When the (11-20) surface of Hf2VCN2 in P3m1 (7.9 Å film) is calculated with MACE-MPA-0 (machine-learned potential), the specific surface energy is 2.35 J/m2. We ran r²SCAN on SbRh₃ in Pm3̄m, #221 and found that its mean density of states in a window of roughly ±0.4 eV centred on E_F is 0.648 states/eV per atom. We ran GGA-PBEsol on Li₄CaSb₂ in R3̄m, #166 and found that its Debye temperature from elastic constants is 335.9 K. When the (010) surface of Mg₂Cd₃STe₄ in Cm, #8 (9.0 Å thick) is calculated with GGA-PBEsol, the E_vac − E_CBM is 3.74 eV. When Ga incorporated on the Zn sublattice (site 4 of 4) in Cd₃Zn₄Te₇ in R3m, #160 (doped with 8.33% gallium) is calculated with r²SCAN (remark: doubtful: the k-mesh, or the interpolation on it, may be too coarse), the ⟨d_NN⟩ (dopant site, 4-fold coordination) is 2.773 Å. When SrRhGa in P4/nmm is calculated with GGA-PBEsol, the formation enthalpy is -0.62 eV/atom. When Mg incorporated on the Si sublattice (site 1 of 2) in silicon dioxide (SiO₂) in C2/m, #12 (1 out of 12) is calculated with GGA-PBEsol (remark: doubtful: it relaxed to a cell whose proportions differ from the given one's by over 8%), the substitution energy is 6.80 eV. We ran GGA-PBEsol on SrMg5SeS5 in P1 and found that its effective mass of electrons is 0.43 m_0. We ran HSE on the (112̄0) surface of magnesium zirconate (MgZrO₃) in R3̄, #148 (5.3 Å thick) and found that its calculated minimum direct band gap is 5.614 eV. When Hf incorporated on the Ta sublattice in Ta₂Nb₂MoP₅ in P6̄m2, #187 (1 out of 6) is calculated with r2SCAN+SOC, the mean density of states in a window of roughly ±0.4 eV centred on E_F is 0.271 states/eV per atom. We ran r²SCAN on the (100) surface of Ca₂MgAsSb in Cmc2₁, #36 (6.6 Å thick) and found that its E_vac − E_CBM is 3.30 eV. We ran HSE on AgZnTe2 in I-42d and found that its mean density of states in a window of roughly ±0.2 eV centred on E_F is 0.573 states/eV per atom.